Simulation summary

| Compound | Symmetry | System | Method | Remark | Result |
|---|---|---|---|---|---|
| Au1 Ca2 Cl1 O2 | R-3m, #166 | - | GGA-PBEsol | - | volume 18 Å³/atom |
| As1 Ni2 P1 Rh2 | P4mm, #99 | Co at the As position (Co_As), 1 out of 4 | GGA-PBEsol | - | substitution energy 2.7 eV |
| Mg2 Se1 Te5 Zn4 | P3m1, #156 | neutral antisite Zn on the Te sublattice (Zn_Te) (site 5 of 5), 36-atom cell, μi = μi(pure element) | GGA-PBEsol | doubtful | E_form 3.7 eV |
| MgAuBiTe3 | P21/m | (100) surface, 8.4 Å film | r²SCAN | - | N(E) within ~0.2 eV of EF 0.062 states/eV per atom |